DFT results

transition-state theory on r²SCAN+rVV10 predicts that the reaction Si-H + HCl → Si-Cl + H2 of one molecule with one Si-H bond in a-SiCN:H with 39 at.% H (modeled as Si36N22C28H54) (at one 1.5 Å bond picked for a low product, with the attacked Si bonded to 1 H, 1 N and 2 C, and the leaving H to 1 Si) (remark: not checked against measurements; the glass is a bond-switching model; no tunnelling or back reaction) has a lg A at 25 °C (prefactor A in s⁻¹, incl. ZPVE contribution) of 11.9, a log10 of the rate constant in s⁻¹ from the pre-reaction complex at 400 °C of 2.3, a reaction rate per bond at 400 °C in equilibrium with a gas reservoir at 1 bar (log10 of the value in s⁻¹) of -0.7, a lg A at 400 °C (prefactor A in s⁻¹, incl. ZPVE contribution) of 11.6, a log10 of the rate constant in s⁻¹ from the pre-reaction complex at 900 °C of 6.2 and a reaction rate per bond at 900 °C in equilibrium with a gas reservoir at 1 bar (log10 of the value in s⁻¹) of 2.3.